According to PBEsol on rescaled r²SCAN geometries, a self-supporting film (orientation (11$\bar{2}$0), thickness 1.49 nm) of hexagonal Al$_{3}$Ir (space group P6$_{3}$/mmc) (7-atomic-layer film with current flowing along [1$\bar{1}$00] at 300 K) (remark: not checked against measurements) has a ballistic conductance per width of 6.86 G₀/nm, a ballistic conductance per cross-sectional area of 0.356 ×10¹⁵ S/m², a ratio to the bulk's ballistic conductance per area of 1.35 and a ratio to the bulk's conductivity (at the same constant relaxation time) of 1.30.

At the DD-RSH-CAM level, the point defect Ga$_\text{Ti}$ in cubic strontium titanium oxide (space group Pm$\bar{3}$m) (remark: this method missed its lab check) shows a highest stable charge of 1 e and a lowest stable charge of -1 e.

According to r²SCAN+rVV10, the etch step (*Si)2(*SiCl)Si• + Cl2(g) → (*Si)2(*SiCl)SiCl + Cl(g) (the dangling bond taking Cl from Cl2) on Si(100)-2×1 with the dangling bond of every dimer atom saturated by one Cl (simulation box with 1.18 nm² in-plane area) (remark: without the halogen atom's spin-orbit coupling) has a zero-point correction to the transition-state energy (relative to the separated reactants) of 0.00 eV, a zero-point correction to the adsorption energy before reaction of 0.01 eV and a zero-point correction to the reaction energy (from the separated reactants to the separated products) of 0.01 eV.

According to ωB97M-V//ωB97X-D3(BJ), the gas-phase ion-pair formation e⁻ + Te(OiPr)2 → Te(OiPr)⁻ + OiPr⁺ (rearranged) + e⁻ (remark: not checked against measurements) has a thermochemical threshold energy at 0 K of 6.11 eV.

At the RPBE on rescaled PBEsol geometries level, the (335) facet of cubic nickel (space group Fm$\bar{3}$m) (off-cut from (111), not reconstructed) (remark: not checked against measurements) shows a work function of 4.62 eV. In experiments on Ni (fcc, Fm-3m), the work function is 5.15 eV.

According to DD-PBE0 on r²SCAN geometries, an extra In atom in densified amorphous SiO2 (charge +3, Fermi level at mid-gap, mean over cells' lowest sites) (remark: not checked against measurements; the glass is a bond-switching model) has a solution energy (against a free In atom) of 1.83 eV.

At the DFT-r2SCAN level, one additional O atom incorporated in an amorphous Ta$_{36}$Si$_{14}$N$_{50}$ matrix (single periodic cell, highest barrier point of the easiest cell-spanning diffusion path, surrounded by Si at 1.67 Å, Ta at 2.02 Å, Ta at 2.08 Å, static energies without ZPE) (remark: not checked against measurements; a most stable site has a host atom moved to another place, and a lower one may have been missed; one hop may have a higher saddle; the chain of hops may not join up in DFT; for H in metallic glasses such barriers are mostly above the measured ones; a learned potential made the glass) shows an activation energy of diffusion of 2.27 eV.

At the rev-vdW-DF2 level, the reaction SiH3CH3* → CH3* + SiH3* on Si-terminated PtSi(011) (axes b < a < c) precovered with 17.7 Pt per nm² (slab area 1.58 × 10⁻¹⁴ cm² per cell) (remark: this method missed its lab check on clean surfaces' barriers; only an estimate, as no saddle converged; it binds differently on the clean surface) shows an energy of the transition state less that on the clean surface, both relative to the gas of -0.76 eV.

According to DFT-r2SCAN, the point defect Mo$_\text{Ni}$ in orthorhombic dinickel silicide (space group Pnma) (most stable of the symmetry-inequivalent sites) (remark: not checked against measurements) has a solution energy (against bulk Mo and bulk Ni) of 1.01 eV.

At the DD-RSH-CAM level, the point defect Ga$_\text{Ca}$ in fluorite calcium difluoride (remark: a further charge may be stable; this method missed its lab check) shows a highest stable charge of 1 e and a lowest stable charge of -5 e.

At the TASK on r²SCAN geometries level, AlSb (F-43m) with Sn on 3.12% of the Al sites (5.4×10²⁰ cm⁻³) (periodic array of neutral dopants, at the undoped r2SCAN+rVV10 lattice, no spin-orbit coupling) (remark: not checked against measurements) shows a magnetic moment per dopant of 0.85 μB, a magnetic moment on Sn of 0.12 μB and a magnetic moment on Sn's neighbors of 0.33 μB.

According to DFT-HSE06, Be on In's site next to P on In's site in zinc-blende InP (space group F-43m) (in its lowest form at each charge) has a change in formation energy at a hydrostatic volume change of -1.5% (charge +1, Fermi level at the valence band top) of -261 meV, a change in formation energy at a hydrostatic volume change of +1.5% (charge +1, Fermi level at the valence band top) of 244 meV, a change in formation energy at -2% biaxial strain in the (001) plane in the most favourable orientation (charge +1, Fermi level at the valence band top) of -270 meV, a change in formation energy at +2% biaxial strain in the (001) plane in the most favourable orientation (charge +1, Fermi level at the valence band top) of 423 meV, a change in formation energy at -1% strain under uniaxial stress along [110] in the most favourable orientation (charge +1, Fermi level at the valence band top) of -34 meV and a change in formation energy at +1% strain under uniaxial stress along [110] in the most favourable orientation (charge +1, Fermi level at the valence band top) of 102 meV.

At the DFT-PBEsol level, the band of the Si-O stretch of OH bonded to Si (mixed with the motion of the slab's own bonds; the higher in wavenumber of 2 such; 2 modes per cell) at the reacting site after the step O-SiMe3* + HfCl4 → O-HfCl3* + SiMe3Cl (earlier: SiMe3(NMe2) binds at O-H and loses NMe2 as HNMe2) on OH-terminated α-cristobalite SiO$_{2}$(101) with 4.9 single Si-OH groups per nm² (computational cell 1.6 nm² in area) (remark: the product may have lower forms) shows a mean length of the stretching bonds of 1.624 Å.

At the DD-RSH-CAM level, a vanadium substitutional on Ga in monoclinic Al$_{7}$GaN$_{8}$ (space group Cm) (ordered alloy) (remark: this method missed its lab check on levels) shows an emission width at 300 K (electron capture at charge +1) of 0.73 eV.

At the rev-vdW-DF2//r²SCAN+rVV10 level, Cl adsorbed on clean Ru(10$\bar{1}$0), coverage 17.4 nm⁻² (periodic surface cell, 0.92 nm² in area) (remark: a rebuilt layer, which a real surface needn't reach; its electronic state is in doubt; r2SCAN+rVV10 missed its lab check on level shifts; r2SCAN+rVV10's magnetism here may be an artefact) shows a work function of 6.66 eV and a change in work function from the unmodified surface of 1.65 eV.

At the r²SCAN+rVV10//rev-vdW-DF2 level, TiI4* + SiCl3* → TiI3* + SiCl3I* on the Si/Ti-terminated C54-TiSi2(131) surface, Miller indices referred to axes a < b < c (remark: this method puts whole depositions too far uphill; an adsorbate has partly split) shows a reaction energy (each species adsorbed separately) of 0.78 eV.

At the rev-vdW-DF2 level, NH3 adsorbed on Ir(211) precovered with 9.1 NH per nm² (1.09 nm² cell) shows a shortest bond from adsorbate N to surface Ir of 2.13 Å and a longest N-H bond length within the adsorbate of 1.07 Å.

According to r²SCAN molecular dynamics, the recoil ejection of HfF from the surface of fluorinated ($\bar{1}$11) surface of monoclinic HfO$_{2}$ with 18.3 fluorine atoms per square nanometer (kick away from the surface along its normal, on HfF as a whole incl. bridging ligands, 4 Hf-O, 3 Hf-F and 1 F-Hf anchoring bonds, Hf 2.72 Å below the topmost atom, 1.31 nm² cell, 0 K) (remark: not checked against measurements; may be off, as the trajectory didn't conserve energy well; it probably has to squeeze past another atom; the threshold for a recoil of one of its atoms alone could be quite different) has a threshold recoil energy (at which the Hf leaves as HfF2O) of 21.7 eV.

At the ωB97X-D3(BJ) level, the homogeneous gas-phase protolytic reaction between Pt(OH)Cl(CO)$_{2}$ and H$_{2}$O producing Pt(OH)$_{2}$(CO)$_{2}$ and HCl shows a Pt-Cl distance (reacting bond in the first reactant) of 2.28 Å, a Pt-Cl Mayer bond order (reacting bond in the first reactant) of 0.80, a Hirshfeld charge on the Pt in the first reactant of 0.36 e, a H-O distance (reacting bond in the second reactant) of 0.96 Å and a H-O Mayer bond order (reacting bond in the second reactant) of 1.00.

According to PW6B95-D3(BJ)//ωB97X-D3(BJ), the gas-phase ligand exchange MoOCl4 + Ga(CH3)3 → MoO(CH3)Cl3 + Ga(CH3)2Cl (remark: not checked against measurements) has an activation enthalpy at 298 K (from separated reactants, singlet path) of -11.1 kJ/mol.

At the HSE06 on r²SCAN geometries level, an In atom (bonded to 5 O; to 6 O without the defect; 3.32 Å from the defect) at interstitial H (charge -1; as H on metal; nearest metals In at 1.7 Å, In at 2.7 Å, In at 2.9 Å, In at 3.3 Å and In at 3.4 Å) in amorphous In-Ga oxide (In:Ga = 2:1) (remark: such values missed their lab check, which had only other elements; a learned potential made the glass; usually not the lowest form at this charge; includes a lasting rearrangement of the glass) shows a quadrupole coupling C_Q of ¹¹⁵In of 330 MHz.

At the DFT-r2SCAN level, an O atom (neighbours Zn at 1.94 Å (which has 4 O), Ga at 1.95 Å (4 O), Zn at 1.99 Å (4 O), Zn at 2.06 Å (5 O); 3.65 Å from the defect) at interstitial H (charge -1; as H on metal; nearest metals Zn at 1.7 Å, Ga at 1.7 Å, Ga at 2.7 Å, Zn at 2.8 Å and Zn at 3.1 Å) in amorphous Ga-Zn-O with Ga:Zn = 1:2 (remark: not checked against measurements; a learned potential made the glass; usually not the lowest form at this charge; without the cell's charged background, about 0.2 eV higher per unit of positive charge; with the core hole its sign may differ) shows an initial-state O 1s binding-energy shift (relative to its element's mean in the defect-free film) of -0.30 eV and an initial-state O 1s binding-energy shift (relative to the same atom without the defect) of -0.43 eV.

At the rev-vdW-DF2 on r²SCAN+rVV10 geometries level, the reaction Si-O + HBr → Si-Br + H-O of one molecule with one Si-O bond in borophosphosilicate glass with three B and two P to 14 Si (modelled as Si28B6P4O75) (at one 1.63 Å bond picked as typical, with the attacked Si bonded to 4 O, and the leaving O to 2 Si at an angle of 141° to the bond) (remark: not checked against measurements; the glass is a bond-switching model) shows an energy of the molecule beside the bond before it reacts (relative to the free gas and the empty glass) of 0.00 eV.

According to DFT-r2SCAN, decohesion at a (001) layer of scandium atoms substituting for molybdenum in tetragonal moly disilicide (space group I4/mmm) (C11b-type structure, Sc coverage 2.44 nm⁻² (1 per 4 in-plane primitive cells), neutral supercell, cut across a 1.33 Å interplanar gap, both faces Si-terminated) (remark: not checked against measurements) has a change in the rigid work of separation per Sc atom (from the pure crystal's) of -1.17 eV, a peak traction (in rigid separation) of 32.5 GPa and a relative change in the peak traction (from the pure crystal's) of -8.1 %.

At the ωB97X-D3(BJ) level, the homogeneous gas-phase protolytic reaction between TiBr$_{4}$ and PH$_{3}$ producing Ti(PH$_{2}$)Br$_{3}$ and HBr shows a Ti-Br distance (reacting bond in the first reactant) of 2.30 Å, a Ti-Br Mayer bond order (reacting bond in the first reactant) of 1.24, a Hirshfeld charge on the Ti in the first reactant of 0.30 e, a H-P distance (reacting bond in the second reactant) of 1.42 Å and a H-P Mayer bond order (reacting bond in the second reactant) of 0.98.

At the DFT-r2SCAN level, an O atom (bonded to 1 Ga and 2 Zn; 3.45 Å from the defect) at an O vacancy (charge +2; the missing O was bonded to 2 Ga and 1 Zn; nearest metals Zn at 2.6 Å, Zn at 3.0 Å, Ga at 3.1 Å, Ga at 3.2 Å and Ga at 3.6 Å) in amorphous Ga-Zn-O with Ga:Zn = 2:1 (remark: not checked against measurements; a learned potential made the glass; without the cell's charged background, about 0.2 eV higher per unit of positive charge; with the core hole its sign may differ) shows an initial-state O 1s binding-energy shift (relative to its element's mean in the defect-free film) of -0.74 eV and an initial-state O 1s binding-energy shift (relative to the same atom without the defect) of -0.03 eV.

At the B3LYP-D4/C-PCM with no outer waters level, [Cd(C$_{10}$H$_{12}$N$_{2}$O$_{8}$)(H$_{2}$O)]²⁻(aq) (distorted pentagonal bipyramidal, singlet, ligand bound by 2 amine N and 4 carboxyl O; ligand, in any protonation state: ethylenediaminetetraacetate) shows a O-H bond length of the most positive H of 0.970 Å, a zero-point energy of 681.6 kJ/mol and a coordination number of Cd of 7.

At the DFT-PBEsol level, Ti-for-Al substitution at the Σ7 (321)[$\bar{1}$11] STGB of CsCl-type RuAl (one impurity atom per 1.00 nm²) (remark: not checked against measurements) shows a Rice-Wang change in the work of separation per solute atom (negative if embrittling) (solute at its most stable site on either fracture surface) of -0.09 eV.

At the DFT-HSE06 level, Mg on Ga's site next to O on P's site in zinc-blende GaP (space group F-43m) (in its lowest form at each charge) (remark: not checked against measurements) shows a relaxation volume (charge -1, Fermi level at the valence band top) of -7.8 Å³, a relaxation volume (charge -1, Fermi level at the conduction band bottom) of -4.6 Å³, a slope of the formation energy with tensile biaxial strain in the (001) plane (charge -1, Fermi level at the valence band top, minimum over orientations) of 25 meV/%, a slope of the formation energy with tensile biaxial strain in the (001) plane (charge -1, Fermi level at the valence band top, maximum over orientations) of 96 meV/%, a slope of the formation energy with tensile strain under uniaxial stress along [110] (charge -1, Fermi level at the valence band top, minimum over orientations) of -25 meV/% and a slope of the formation energy with tensile strain under uniaxial stress along [110] (charge -1, Fermi level at the valence band top, maximum over orientations) of 75 meV/%.

At the RPBE on r²SCAN geometries level, vacancy-mediated Ir diffusion in cubic AlSc (space group Pm$\bar{3}$m) (replacing aluminum, with an aluminum-site vacancy as its partner) (remark: not checked against measurements; the whole cell distorts, so it may depend on the cell's size; an upper bound; activation energies built on it missed their lab check) shows a migration barrier (in all three dimensions) of 2.53 eV and a top of the highest hop in which the guest moves (above the lowest guest-vacancy pair) of 2.34 eV.

At the DFT-HSE06 level, the point defect Pt$_\text{Al}$ in zinc-blende aluminium phosphide (remark: spin-orbit coupling matters here, and is left out; less sure for a partly filled d or f shell) shows a transition level above valence band (+1/0) of 0.75 eV, a transition level below conduction band (+1/0) of 1.53 eV, a transition level above valence band (0/-1) of 1.20 eV and a transition level below conduction band (0/-1) of 1.08 eV.

At the optB86b-vdW on r²SCAN geometries level, Bi impurity in cubic wolfram (space group Pm$\bar{3}$n) (remark: the same calculation in r2SCAN missed its lab check on differences between solutes) shows an equilibrium activation energy of diffusion by vacancies, from its most stable site of 5.57 eV.